Calculated properties

At the r2SCAN+D3(BJ)-ATM level, Ca2Pd2TeSeO12 (C2) (remark: doubtful) shows a hole mass (harmonic mean over directions) of 4.693 m_e. At the r2SCAN meta-GGA level, a (1 0 1)-oriented Ti5MoRu4 surface (P4/mmm) (d_slab = 12.0 Å) shows a surface energy of 2.97 J/m2. At the r2SCAN meta-GGA level, Sr2HfZrO6 (P4/m) shows an onset of strong absorption (10 per μm) of 4.902 eV, a reflectance at 589 nm of 12.25 %, a refractive index at 589 nm of 2.077, an extinction coefficient at 589 nm of 0.000, a refractive index at 193 nm of 2.432 and an extinction coefficient at 193 nm of 0.811. At the HSE06 hybrid DFT level, LiSr4B3N6 (Im-3m) shows a calculated band gap of 3.21 eV. At the AM05 level, the neutral O interstitial in Lu5Tl3 (P63/mcm) (Tl-rich environment, 32 atoms per supercell) (remark: doubtful: it includes the strain energy of another functional's geometry) shows a formation energy of -5.60 eV. According to HSE06 hybrid DFT, a N atom occupying an O lattice site (site 2 of 2) in a sheet of MoO2Cl2 (substitution level 1/8) has a lattice constant a of 3.954 Å, a lattice constant b of 7.808 Å, a height between the outermost atoms of 4.502 Å, a mean distance from the doped site to its nearest neighbour of 1.758 Å and a change in area per atom of -0.317 %. At the DFT (PBEsol) level, a neutral vacant Rh site (12-fold site) in BaRh6Ge4 (P-6m2) (33-atom supercell, referenced to the pure elements) shows a formation energy of 1.04 eV. At the r2SCAN meta-GGA level, the neutral O interstitial in Ga5Al3N4P4 (R3m) (48-atom supercell, referenced to the pure elements) shows a formation energy of -2.31 eV.